r2SCAN+rVV10 gives the reaction Ru(tmm)(CO)3 → Ru(tmm)(CO)2* + CO* (Ru(tmm)(CO)3 = tricarbonyl(trimethylenemethane)ruthenium) at a full inhibitor layer of butylphosphonic acid (bound by BuPO3H2 → PC4H10O3* + ½ H2; 5.9 per nm²) on bare Mo(110) surface (cell footprint 1.54 nm²) (remark: not checked against measurements; a surface atom is drawn up, over an unknown barrier; from a constrained structure, not a true saddle; its electronic state is in doubt; the inhibitors move aside, over an unknown barrier) a transition-state energy relative to the separated reactants of 9.64 eV, a reaction barrier from the adsorbed state of 10.01 eV and an inhibitor-induced shift in transition-state energy (inhibited minus uninhibited surface, each at its best site) of 14.99 eV. B3LYP-D4/C-PCM gives the third transition state in the aqueous cleavage of the B-O bond of B(OH)2-OPO(OH)2 (a cluster model of borophosphosilicate glass) by water (3 further explicit waters, in pure water, associative path; at this point: B-O breaks) an interatomic distance r(B-O) for the bond to the departing group of 1.880 angstrom and an imaginary frequency magnitude of 198 cm⁻¹. PBEsol on HSE06 geometries gives a substitutional Fe impurity at the Si site (Fe(Si)) in beta-Si3N4 (charge -1, spin 5/2, about Cs symmetry, nucleus: Si with 4 N at 1.68 to 1.75 Å, 3.01 Å from the atom with the most spin, mean of 3 alike) (remark: the isotropic part lacks core polarization) an isotropic ²⁹Si hyperfine parameter A_iso of -3.49 MHz and a ²⁹Si dipolar hyperfine coupling T (A∥ = a_iso + 2T) of -0.51 MHz. r²SCAN gives the 98 O atoms in a-InGaZnO (In:Ga:Zn = 2:2:1) (melt-quench model no. 3, without defects) (remark: such values missed their lab check; a learned potential made the glass) an absolute oxygen-17 quadrupolar coupling C_Q averaged over all oxygen atoms of 3.86 MHz, a mean oxygen-17 quadrupolar coupling magnitude C_Q for the 54 atoms with 3 metal nearest neighbours of 4.92 MHz, a mean oxygen-17 quadrupolar coupling magnitude C_Q for the 41 atoms with 4 metal nearest neighbours of 2.57 MHz and a mean oxygen-17 quadrupolar coupling magnitude C_Q for the 3 atoms with 5 metal nearest neighbours of 2.41 MHz. PBE0-D3(BJ) gives gaseous Ga(NHMe)3 a permanent electric dipole moment of 0.62 D, a HOMO level of -6.08 eV, a calculated HOMO/LUMO gap, ΔEH-L of 5.73 eV, a vibrational zero-point energy of 423.6 kJ/mol, a S°(298 K) of 451 J/(mol K) and a harmonic frequency of the strongest IR band of 2992 cm⁻¹. vdW-DF2 gives HCl on an otherwise clean Ag(111) surface (molecular adsorbate, areal density 0.87 nm⁻²) (remark: the same calculation in r2SCAN+rVV10 missed its lab check) an adsorption energy, defined as E(adsorbate/surface) − E(surface) − E(free adsorbate) of -0.16 eV. r²SCAN predicts that an O atom (bonded to 2 Ga and 1 Zn; 2.89 Å from the defect) at an O vacancy holding one H (charge +1; as H on metal; the missing O was bonded to 2 In and 1 Ga; nearest metals Ga at 1.7 Å, In at 2.1 Å, Zn at 3.3 Å, In at 3.4 Å and In at 3.6 Å) in a-InGaZnO4 at a low density of 4.75 g/cm³ (remark: not checked against measurements; a learned potential made the glass; includes a lasting rearrangement of the glass; without the cell's charged background, about 0.2 eV higher per unit of positive charge; with the core hole its sign may differ) has an initial-state O 1s binding energy relative to the average for oxygen in the defect-free film of 0.29 eV and a defect-induced initial-state shift in the O 1s binding energy of the same atom of 0.20 eV. HSE06 on r2SCAN geometries gives an O atom (bonded to 4 Ga; 3.22 Å from the defect) at interstitial H (charge -1; as a hydroxyl; nearest metals Ga at 2.6 Å, Ga at 2.6 Å, Ga at 2.8 Å, Ga at 2.9 Å and Ga at 3.1 Å) in Ga2O3 in the amorphous phase (remark: such values missed their lab check; a learned potential made the glass; metals trap two of the electrons, and in HSE06 such forms are almost never as stable as charge +1; includes a lasting rearrangement of the glass) a NQCC C_Q for ¹⁷O of -3.75 MHz.